Simulation summary

When SiH3 on amorphous HfO2 with 6.7 OH/nm² (adsorbed without dissociation, 0.84/nm²) is calculated with HSE06-D3//r²SCAN+rVV10 (remark: not checked against measurements; one small patch, and a learned potential made the glass), the adsorbate binding energy E_b (more negative = stronger binding) is -1.08 eV.

When HBr adsorbed on the Mo(110) surface is calculated with optB88-vdW//rev-vdW-DF2 (remark: the same calculation in rev-vdW-DF2 missed its lab check), the adsorption energy ΔE_ads (exothermic negative) is -0.50 eV.

When SiH2(NEt2)2 adsorbed on α-cristobalite SiO2(101) with 2.4 OSiMe3 and 2.4 OH per nm² (coverage 0.61 per nm², intact) is calculated with r²SCAN+rVV10 (remark: not checked against measurements; one of several forms of this termination), the adsorbate binding energy E_b (more negative = stronger binding) is -0.65 eV.

When 1,4-di-tert-butyl-1,4-diazabutadiene adsorbed on hydroxylated α-Al2O3(0001), with 15.3 bridging OH per nm² (coverage 0.73 per nm², intact) is calculated with HSE06-D3//r²SCAN+rVV10 (remark: not checked against measurements), the adsorbate binding energy E_b (more negative = stronger binding) is -1.00 eV.